Computed values

[DFT (r2SCAN)] Zr4AlC2P in P-6m2: occupation n_4d per Zr atom = 2.9, occupation n_3p per Al atom = 2.2, aluminum 3p band centre (filled states only, Fermi level at zero) = -1.74 eV, occupation n_2p per C atom = 3.3, carbon 2p band centre (filled states only, Fermi level at zero) = -2.91 eV, occupation n_3p per P atom = 3.8
[r2SCAN+U] Mn3Cr(PO4)4 in Pm: electron m* (∥ b) = 0.99 m0, electron effective mass along a direction 5° from the reciprocal axis c* = 7.1 m0, effective mass of electrons at an angle of 5° to the crystallographic a axis = 34 m0
[DFT (r2SCAN)] Cm3AsS2 in Immm: total magnetic moment = 0.00 μB per formula unit
[DFT (r2SCAN)] TbAg2O4 in C2/c: mean Bader charge on silver atoms = 1.01 e, mean Bader charge on terbium atoms = 2.25 e, mean Bader charge on oxygen atoms = -1.07 e
[DFT (r2SCAN)] Sc2Ti2CSb2 in I4/mmm: d(log moment)/d(log volume) = 9.99, inverse volume compressibility = 92.9 GPa
[DFT (r2SCAN)] Ni8Ga2P in Immm: spectral width of the indefinite-permittivity range = 0.00 eV, mean ε2 over 800–2500 nm (interband only, no Drude term) = 46
[r2SCAN+rVV10] tetragonal CsPb2Br5 in I4/mcm: E_above_hull = 0.0 meV atom⁻¹, E_coh = 3.14 eV per atom, density = 5.88 g/cm3, formation energy per atom including spin-orbit coupling = -1.273 eV per atom
[hybrid DFT (HSE06)] HfF4 in I4_1/amd: computed band gap = 9.1 eV
[r2SCAN + spin-orbit coupling] RbK3Na2Br6 in C2/m: r2SCAN E_g w/ SOC = 4.79 eV
[DFT (r2SCAN)] Sc3Pd4 in R-3: abs. cross section per particle volume (small sphere in water, 400–700 nm) = 19 μm²/μm³, abs. cross section per particle volume (small sphere in water, 700–1350 nm) = 6.9 μm²/μm³
[r2SCAN+U] PdCrSbO6 in P4_2nm: dE_g/dP = 10.9 meV/GPa, computed ∂E_g/∂(ln V) = -2.41 eV, computed V(∂E_g^dir/∂V) = -2.41 eV, d(log moment)/d(log volume) = 0.17, inverse volume compressibility = 222 GPa
[DFT (r2SCAN)] Rb3AuGe4 in Pmmn: conduction-band effective mass along c = 0.40 m0, electron effective mass along a = 0.65 m0, electron m* (∥ b) = 0.92 m0